* ordered Hf₀.₂₅Zr₀.₇₅N (R3̄m, no. 166), spin-orbit: if heavy: the Boltzmann equation for a metal (r2SCAN, scaled by Ziman's formula, with PBEsol's spin-orbit correction) phonon-limited resistivity at 77 K by Ziman's formula in r2SCAN, with any correction for spin-orbit coupling 1.86 μΩ cm
* Ga₂SnTe (I4̄2d, no. 122), temperature: 300: hybrid DFT (HSE06) lattice thermal conductivity in its best direction at 300 K by the Boltzmann equation in HSE06 8.72 W/(m K), mean lattice thermal conductivity with one isotope of each element at 300 K by the Boltzmann equation in HSE06 8.50 W/(m K), share of the heat-carrying phonons' scattering that is by four-phonon collisions at 300 K by the Boltzmann equation in HSE06 11.8 %, free path beyond which half of the heat is carried at 300 K by the Boltzmann equation in HSE06 189.2 nm, lattice thermal conductivity along a at 300 K by the Boltzmann equation in HSE06 8.72 W/(m K), lattice thermal conductivity along b at 300 K by the Boltzmann equation in HSE06 8.72 W/(m K)
* YThAs2 (I41/amd): r2SCAN+rVV10 density 7.58 g/cm³, energy above competing phases 9 meV/atom, cohesive energy 5.91 eV/atom, states at Fermi level 0.38 per eV per atom
* Sn₄SiS₆ (Cc, no. 9): r2SCAN+rVV10 bulk modulus 21 GPa
* Sc₆CP₂ (011) surface (P2₁/c, no. 14): DFT-PBEsol surface energy 1.43 J/m2
* RbK₂Ag₃P₂ (R3̄m, no. 166): r2SCAN+rVV10 formation energy -0.40 eV/atom
* YVO4 (I41/amd): DD-r2SCANH with spin-orbit coupling calculated band gap 5.56 eV [experiment: band gap 3.5 eV (host of activated phosphor)]
* Sb₂TeSe₂ (R3m, no. 160), temperature: 600, bands: hse06, doping: 19: Boltzmann transport in two models of scattering (r2SCAN's bands fitted to HSE06's, with spin-orbit coupling) two-signed Seebeck coefficient at 600 K 0.0 μV/K
* Ho₆HgS₄ (Cmcm, no. 63): r2SCAN+rVV10 formation energy -1.83 eV/atom
* SrS₂ (I4/mcm, no. 140): DFT (r2SCAN) density 3.49 g/cm³, energy above competing phases 22 meV/atom, cohesive energy 4.19 eV/atom
* Nd4Ni3MnO12 (P-1), gap: HSE06, wavelength: 633, thickness: 200: r2SCAN+U with independent particles and HSE06's gap, at long wavelengths long-wave refractive index by independent particles 2.89, long-wave birefringence by independent particles 0.076
* AlGeTe₃ (P3̄1m, no. 162): AMSET without the carriers' screening of phonons (r2SCAN's bands fitted to HSE06's, with spin-orbit coupling) share of polar phonons in the pure crystal's scattering of electrons at 600 K 85 %, ratio of the best axis's peak power factor with electrons at 600 K by AMSET to the worst axis's at that doping 2.7, peak power factor with electrons at 600 K by AMSET along the best axis 51.2 μW/(cm K²), conductivity with 10¹⁹ electrons per cm³ at 600 K by AMSET 63 S/cm, mobility with 10¹⁹ electrons per cm³ at 600 K by AMSET 39 cm²/(V s)